Computed values

compound	symmetry	system	theory	remark	result
reaction C2H2* → 2 CH* on Ir(111) precovered with 7.8 CH per nm²	-	surface cell area 1.03 nm²	optB88-vdW//rev-vdW-DF2	the same calculation in rev-vdW-DF2 missed its lab check on clean surfaces' barriers; the barrier may be too high, as the path starts above the reactants' lowest state; the clean surface's value is doubtful	E_TS(covered) − E_TS(clean), both relative to the gas phase 1.40 eV
asymmetrical 33° grain boundary (-1 -4 5 14)/(-1 -5 6 13) of hcp Ru	-	-	r²SCAN	not checked against measurements	grain-boundary energy γ_GB 2.23 J m⁻²
distorted-rutile NbO₂	I4₁/a, tetragonal	H_O center, site 16f (3 × Nb, mean bond length 2.04 Å)	DD-RSH-CAM	may be too shallow; a charge may not be stable; this method missed its lab check on levels	emission linewidth at room temperature for hole capture by the 0 charge state 0.48 eV
Ti(0001) slab with a single C-for-Ti substitution at 2.2 Å depth	-	-	RPBE on rescaled rev-vdW-DF2 geometries	the same calculation in rev-vdW-DF2 missed its lab check on pure metals; magnetic, but relaxed without spin; a whole plane shifted sideways, so it may depend on the slab's size; metastable, as a structure with a displaced host atom lies over 1 eV lower; reference state: metastable, as a structure with a displaced host atom lies over 1 eV lower	energy of segregation from the corresponding site 4.5 Å deep to this site (negative if favorable) -0.18 eV
bare Ge(100), with buckled dimers (p(2×2))	-	one impact of a neutral 25 eV Ar atom, incident along the normal, on a line that passes 0.78 Å from Ge 3.0 Å below the top and 1.28 Å from Ge 4.4 Å below the top, slab at 0 K, depths below the host's highest atom, negative above it	r2SCAN molecular dynamics	one trajectory, not a mean	slab kinetic energy at 1.2 fs 0.00 eV; slab kinetic energy at 7.1 fs 0.00 eV; slab kinetic energy at 13 fs 0.00 eV; slab kinetic energy at 19 fs 0.00 eV; slab kinetic energy at 25 fs 0.03 eV; slab kinetic energy at 31.5 fs 0.20 eV
EtCOOH adsorbed on Mo(110), with half a layer of O in threefold hollows (2×1)	-	non-dissociative adsorption, θ = 0.89 nm⁻²	r2SCAN+rVV10	-	sum of the net atomic Bader charges over the adsorbate 0.02 e; adsorbate-induced work function change -0.98 eV
anatase polymorph of TiO₂ with 1 Sr and 2 Ta incorporated substitutionally at Ti sites for every 8 formula units	-	lowest-energy configuration found, zero stress	r2SCAN+rVV10	this method missed its lab check; these methods wrongly put other TiO2 phases below rutile	relative phase energy E − E(rutile) -89.3 meV per formula unit
dissociative attachment process e + CFClBr₂ → F⁻ + CClBr₂ in the gas phase	-	-	r2SCAN-D4//ωB97X-D3(BJ)	not checked against measurements	thermochemical onset at 0 K 1.04 eV
HfN	Fm-3m, cubic	H randomly substituted for N, 2.9 defects per 100 lattice sites, i.e. 6% of the N sublattice	r2SCAN on PBEsol geometries	-	estimated relative weight of Hf states in the Fermi-level PDOS 83 %; estimated relative weight of N states in the Fermi-level PDOS 16 %; estimated relative weight of H states in the Fermi-level PDOS 0.0 %
the reaction CH3C(C)CH* → CH3CC* + CH* on Al/Co-terminated CoAl(110)	-	-	r2SCAN+rVV10//rev-vdW-DF2	the same calculation in rev-vdW-DF2 missed its lab check; the slab's lower magnetic state isn't used	forward barrier E_a,fwd, referenced to the adsorbed reactant 0.62 eV
TiN (100), bare	-	HfCl4 adsorbed on a full inhibitor layer of trimethoxy(propyl)silane (bound by Si(nPr)(OMe)3 → SiC5H13O2* + CH3O*; 1.7 per nm²), 1.78 nm² supercell	optB88-vdW//r2SCAN+rVV10	not checked against measurements; its electronic state is in doubt	energy of molecular adsorption, with negative values meaning bound -0.65 eV
gas-phase dissociative ionization e⁻ + i-C3F7I → i-C3F7⁺ + I + 2 e⁻	-	parent molecule: heptafluoro-2-iodopropane	ωB97M-V//ωB97X-D3(BJ)	-	thermochemical onset at 0 K 12.01 eV
gaseous AcOMe	-	name: methyl acetate	binary-encounter-Bethe (BEB) theory on Hartree-Fock orbitals with an ωB97M-V threshold	-	maximum total EI cross section 9.64 Å²
amorphous oxide of In and Zn in the atomic ratio 1:1	-	O atom (bonded to 3 In and 1 Zn; 3.82 Å from the defect) at interstitial H (charge +1; as a hydroxyl; nearest metals In at 2.3 Å, Zn at 2.5 Å, In at 2.6 Å, In at 2.6 Å and In at 2.9 Å)	r²SCAN	not checked against measurements; a learned potential made the glass; without the cell's charged background, about 0.2 eV higher per unit of positive charge; with the core hole its sign may differ	initial-state chemical shift of the O 1s binding energy from its mean in the defect-free film 0.26 eV; initial-state ΔBE(O 1s) vs. the same atom without the defect 0.09 eV
corundum (Al₂O₃)	-	Ca_Al center, q = -1	r²SCAN	such values missed their lab check, which had only other elements	initial-state Al 2p ΔBE referenced to the defect-free host (1 atom, distance to defect center 2.9 Å, algebraic minimum over 2 nonequivalent sites at that distance) -0.59 eV; initial-state Al 2p core-level binding energy shift relative to the pristine crystal, averaged over 3 atoms at 2.9 Å from the defect center (higher value of 2 inequivalent site types at that distance) -0.48 eV; Al 2p binding energy shift relative to defect-free bulk in the initial-state approximation (single atom 3.1 Å from the defect centre) -0.47 eV; initial-state Al 2p core-level shift (CLS) in binding energy vs. pristine bulk, mean over 2 atoms 3.2 Å from the defect centre -0.47 eV
aqueous conversion of [NbO(O2)(OH)2(H2O)2]⁻ (distorted pentagonal bipyramidal, singlet, ligand bound by 2 O) to [NbO(O2)(OH)2(H2O)]⁻ (octahedral, singlet, ligand bound by 2 O)	-	balanced by liquid water; ligand, in any protonation state: peroxide	LC-ωPBE-D3(BJ)/SMD//B3LYP-D4 with no outer waters	not checked against measurements	ΔG⦵ at 25 °C -9.6 kJ/mol
Cu	Fm-3m, cubic	unsupported 0.76-nm-thick nanosheet with (110) faces, made, 6-atomic-layer slab, ordered O adsorption on the top side at a coverage of 5.5 × 10¹⁴ atoms/cm²	PBEsol on rescaled r2SCAN geometries	-	N(E_F) per atom of the conductor 0.455 states/(eV atom)
N dangling bond (backed by three Ga) near the interface of SiO₂ on the polar faces of Al₀.₂₅Ga₀.₇₅N	-	0.9 Å into the Al0.25Ga0.75N from interface 2, the N face, (000-1), of Al0.25Ga0.75N against SiO2, total charge +1, reaction: N-H + H on an anion → bare N + H2	HSE06	one path at one site in one model; not checked against measurements	initial state (IS) energy with the zero set at the noninteracting neutral dangling bond, gas-phase H₂ and Al₀.₂₅Ga₀.₇₅N valence-band-edge hole -5.86 eV
(Y, Mo) co-doped monoclinic ZrO₂ (P21/c) with 12.5% Y and 6.25% Mo on the cation sites	-	zero stress, one Zr₂₆Y₄Mo₂O₆₄ special quasirandom structure (SQS)	r2SCAN+rVV10	-	average AIM (Bader) charge of Y 2.24 e; average AIM (Bader) charge of Zr 2.68 e; average AIM (Bader) charge of Mo 2.84 e; average AIM (Bader) charge of O -1.32 e
wurtzite polymorph of AlN	-	0% biaxially strained (0001) film, concerted polarization flip through the flat-layered hexagonal structure	r2SCAN+rVV10	not checked against measurements	polarization switching barrier 434.9 meV per formula unit
otherwise hydrogen-covered silicon (110) face	-	band of the bend of SiH bonded to three Si (4 modes per cell) at the reacting site after the step SbH3(g) → SbH2* + H* (at two bonded surface atoms (bare Si and bare Si)), cell area 1.3 nm²	r2SCAN+rVV10	the product may have lower forms	harmonic wavenumber of the lowest mode in the band 615 cm⁻¹; position of the band's highest-lying mode in the harmonic approximation 637 cm⁻¹
the gas-phase reaction RhCp(CO)(PH3) → RhCp(PH3) + CO	-	-	a collision-limit estimate on r2SCAN-D4//PBE0-D3(BJ)	not checked against measurements; a species has a lower, rearranged form	upper bound on log10(k∞/s⁻¹) at 200 °C -10.1; upper bound on log10(k∞/s⁻¹) at 300 °C -5.1; upper bound on log10(k∞/s⁻¹) at 400 °C -1.6
vacuum-separated Hf₀.₅Zr₀.₅O₂ (111) slab containing 5 cation planes and constructed from the non-centrosymmetric orthorhombic structure (space group Pca2_1)	-	polar axis: c, ordering: alternate Hf and Zr planes, adsorbates per 45 Å²: 1 NH₂⁻ on positive face, 1 H⁺ on negative face	LDA on r2SCAN+rVV10 geometries	not checked against measurements	surface energy per unit area (mean of both faces, relative to the crystal and free NH3 at 0 K) 1.21 J m⁻²; energy above the monoclinic bulk (space group P21/c), with NH₃ referenced to the free molecule at 0 K 384.7 meV per cation; relative energy of the parent bulk polymorph, referenced to bulk monoclinic P21/c 43.3 meV per cation; NH₃ uptake energy of the bare film, normalised to the number of charge pairs placed on its faces (negative if favourable) -2.182 eV
wurtzite AlN with 4.17% Mg and 4.17% Hf on the cation sublattice	-	fully relaxed, one Al₄₄Mg₂Hf₂N₄₈ SQS, lowest unconstrained polarization switching pathway found for 48 f.u.	r²SCAN	not checked against measurements	polarization switching barrier 83.4 meV per formula unit